Task: estimate the HSE06 result for SbAsTe3 in Pnma.
Answer: calculated lowest direct bandgap 0.80 eV and calculated band gap with SOC 0.55 eV

Q: What does the study of doping limits (r2SCAN+rVV10, against HSE06's band edges) give for MgAg$_2$SiTe$_4$ in I$\bar{4}$?
A: The p-type pinning level E$_{pin}$ − E$_{VBM}$ is 0.27 eV and the depth of the n-type pinning level below the bottom of the conduction band is 0.93 eV.

Q: What does r2SCAN+rVV10 give for Ga$_2$GeO$_5$ in P$\bar{1}$?
A: The magnetization M is 0.0 μ_B/atom.

Task: estimate the revTPSS result for Nb5Ga3 in I4/mcm.
Answer: magnetization M 0.0 μ_B/atom

Q: What does the study of a defect (r2SCAN+rVV10, against HSE06's band edges) give for the Cl interstitial (Cl$_{i}$) in Zn$_4$Te$_3$Se in P$\bar{4}$3m?
A: The defect formation energy for a midgap Fermi level, minimized over the allowed atomic chemical potentials is 2.39 eV and the interstitial E$_f$ at E$_F$ = E$_g$/2 (elemental chemical potential) is 0.78 eV.

Q: What does r2SCAN+rVV10 give for Pt2BiSb in P-6m2?
A: The average volume per atom is 22 Å³ per atom.

Q: What does r²SCAN give for LiScNiSn in F-43m?
A: The elastic shear modulus is 71 GPa and the modulus of elasticity is 172 GPa.

Task: estimate the PBEsol result for La3Si in Pnma.
Answer: bulk modulus 42 GPa